{"formula": "amorphous HfO2 surface with an OH density of 6.7 nm⁻²", "case": "reaction O-H* + HfCp2Me2 → O-Hf(C5H5)Me2* + CpH (HfCp2Me2 = bis(cyclopentadienyl)dimethylhafnium) at a full inhibitor layer of acetylacetone (enol) (bound by Hacac + OH* → C5H7O2* + H2O; 3.3 per nm²), lateral cell area: 1.19 nm²", "xc": "rev-vdW-DF2//r2SCAN+rVV10", "remark": "not checked against measurements; from a constrained structure, not a true saddle; one patch of a glass that a learned potential made", "transition-state energy (relative to the separated reactants) [eV]": 3.72, "activation barrier (from the adsorbed state) [eV]": 4.28, "shift of the transition-state energy by the inhibitor (inhibited less uninhibited surface, each at its best site) [eV]": 3.49}
{"formula": "amorphous SiO2 surface with an OH density of 4.1 nm⁻²", "case": "reaction O-H* + HfCp2Cl2 → O-Hf(C5H5)Cl2* + CpH (HfCp2Cl2 = dichlorobis(cyclopentadienyl)hafnium) at a full inhibitor layer of (dimethylamino)trimethylsilane (bound by SiMe3(NMe2) + H* → SiC3H9* + C2H7N; 2.8 per nm²), lateral cell area: 1.45 nm²", "xc": "HSE06-D3(BJ)//r2SCAN+rVV10", "remark": "not checked against measurements; a higher saddle may lie on the way; a spectator ligand has slipped on or left its metal; one patch of a glass that a learned potential made; the slab has a lower form", "transition-state energy (relative to the separated reactants) [eV]": 3.45, "activation barrier (from the adsorbed state) [eV]": 4.18, "shift of the transition-state energy by the inhibitor (inhibited less uninhibited surface, each at its best site) [eV]": 3.33}
{"formula": "amorphous Al2O3 with 7.2 OH per nm²", "case": "reaction WF6 → WF5* + F* at a full inhibitor layer of acetic acid (bound by AcOH + OH* → C2H3O2* + H2O; 5.4 per nm²), 1.11 nm² cell", "xc": "optB88-vdW//r2SCAN+rVV10", "remark": "not checked against measurements; from a constrained structure, not a true saddle; one patch of a glass that a learned potential made; the reference layer relaxed to a lower form; the slab has a lower form", "transition-state energy (relative to the separated reactants) [eV]": 1.25, "activation barrier (from the adsorbed state) [eV]": 1.70, "shift of the transition-state energy by the inhibitor (inhibited less uninhibited surface, each at its best site) [eV]": 2.54}
{"formula": "hydrogenated amorphous carbon (a-C:H, 36 at.% H, C96H54 cell)", "case": "reaction C=C + H2O → C(OH)-CH of one molecule with one C=C bond, at one 1.34 Å bond picked as typical, with the attacked C bonded to 1 H and 2 C, and the double bond's other C to 3 C at angles of 117° and 126° to the bond", "xc": "rev-vdW-DF2 on r2SCAN+rVV10 geometries", "remark": "barely checked against measurements; the glass is a bond-switching model; probably about 0.2 eV too low, to judge by coupled cluster on molecules", "transition-state energy (relative to the free gas and the empty glass) [eV]": 2.56, "activation barrier (from the molecule's lowest state beside the bond) [eV]": 2.14}
{"formula": "vitreous MgAl2O4", "case": "reaction Al-O + H2O → Al-OH + H-O of one molecule with one Al-O bond, averaged over 2 representative bonds", "xc": "PBE0-D3(BJ) on r2SCAN+rVV10 geometries", "remark": "barely checked against measurements; a learned potential made the glass; probably about 0.2 eV too low, to judge by coupled cluster on molecules; the search is unsure in glasses with a metal; many such bonds gave no path; the molecule may have easier ways to react; at some sites the attacked bond doesn't fully break; at some sites a higher saddle may lie on the way", "transition-state energy (relative to the free gas and the empty glass) [eV]": 1.72}
{"formula": "clean (100)-oriented TiN surface", "case": "reaction MoCp2H2 → MoH2(C5H5)* + C5H5* (MoCp2H2 = bis(cyclopentadienyl)dihydridomolybdenum) at a full inhibitor layer of acetic acid (bound by AcOH → C2H3O2* + ½ H2; 5.6 per nm²), lateral cell area: 1.78 nm²", "xc": "r2SCAN+rVV10", "remark": "not checked against measurements; from a constrained structure, not a true saddle", "transition-state energy (relative to the separated reactants) [eV]": 4.31, "activation barrier (from the adsorbed state) [eV]": 4.86, "shift of the transition-state energy by the inhibitor (inhibited less uninhibited surface, each at its best site) [eV]": 6.38}
{"formula": "clean Cu(111)", "case": "reaction Ru(EtCp)2 → Ru(EtCp)* + EtCp* (Ru(EtCp)2 = bis(ethylcyclopentadienyl)ruthenium) at a full inhibitor layer of butylphosphonic acid (bound by BuPO3H2 → PC4H10O3* + ½ H2; 5.4 per nm²), lateral cell area: 1.48 nm²", "xc": "r2SCAN+rVV10", "remark": "not checked against measurements; a surface atom is drawn up, over an unknown barrier; from a constrained structure, not a true saddle", "transition-state energy (relative to the separated reactants) [eV]": 4.32, "activation barrier (from the adsorbed state) [eV]": 4.92, "shift of the transition-state energy by the inhibitor (inhibited less uninhibited surface, each at its best site) [eV]": 4.46}
{"formula": "clean Ru(0001)", "case": "reaction Hf(NMe2)4 → C8H23HfN4* + H* (by C-H scission; Hf(NMe2)4 = tetrakis(dimethylamido)hafnium) at a full inhibitor layer of 1,3-dimethylimidazol-2-ylidene (bound by IMe → C5H7N2* + ½ H2; 3.8 per nm²), lateral cell area: 1.57 nm²", "xc": "optB88-vdW//r2SCAN+rVV10", "remark": "not checked against measurements; a higher saddle may lie on the way", "transition-state energy (relative to the separated reactants) [eV]": 2.19, "activation barrier (from the adsorbed state) [eV]": 3.06, "shift of the transition-state energy by the inhibitor (inhibited less uninhibited surface, each at its best site) [eV]": 4.92}
{"formula": "amorphous Si3N4 with 4.3×10¹⁴ cm⁻² NH2 and 4.3×10¹⁴ cm⁻² NH", "case": "reaction N-H* + SiHCl3 → N-SiCl3* + H2, lateral cell area: 1.16 nm²", "xc": "ωB97M-V//r2SCAN+rVV10", "remark": "r2SCAN+rVV10 missed its lab check on barriers; its edge-sharing tetrahedra may be unusually reactive; one patch of a glass that a learned potential made; other bonds change too; the slab has a lower form", "transition-state energy (relative to the separated reactants) [eV]": 0.14}
{"formula": "Si(100)-(2×1), with one Br on each dimer atom", "case": "etch step (*Si)2SiBr2 + Br(g) → (*Si)SiBr3 + *Si• (Br• breaking the Si-Si back bond; once the site has reacted with 1 Br2), 1.18 nm² cell", "xc": "RPBE//r2SCAN+rVV10", "remark": "r2SCAN+rVV10 missed its lab check on barriers; a barrierless path may exist; a lower path may exist; includes the strain of a crowded layer; one ligand starts as a bridge to another atom; other bonds change too; semilocal DFT tends to lower or remove radicals' barriers; the saddle covers only part of the step; without the halogen atom's spin-orbit coupling", "transition-state energy (relative to the separated reactants) [eV]": 0.77}
{"formula": "Si27C18O45H54 model of porous organosilicate glass (SiCOH) with two methyls for every three silicon atoms", "case": "reaction Si-CH3 + H2 → Si-H + CH4 of one molecule with one Si-CH3 bond, for one representative 1.84 Å Si–C bond, attacked Si coordinated by 3 O and 1 C, leaving C by 3 H and 1 Si, at 111°, 111° and 112° to the breaking bond", "xc": "PBE0-D3(BJ) on r2SCAN+rVV10 geometries", "remark": "barely checked against measurements; the glass is a bond-switching model; other bonds change too; probably about 0.2 eV too low, to judge by coupled cluster on molecules", "transition-state energy (relative to the free gas and the empty glass) [eV]": 2.96, "activation barrier (from the molecule's lowest state beside the bond) [eV]": 3.02}
{"formula": "amorphous Ga2O3", "case": "reaction Ga-O + H2O → Ga-OH + H-O of one molecule with one Ga-O bond, at one 1.79 Å bond picked for a low product, with the attacked Ga bonded to 4 O, and the leaving O to 2 Ga at an angle of 103° to the bond", "xc": "rev-vdW-DF2 on r2SCAN+rVV10 geometries", "remark": "barely checked against measurements; a learned potential made the glass; other bonds change too; probably about 0.2 eV too low, to judge by coupled cluster on molecules; the search is unsure in glasses with a metal; the attacked bond doesn't fully break", "transition-state energy (relative to the free gas and the empty glass) [eV]": -0.19}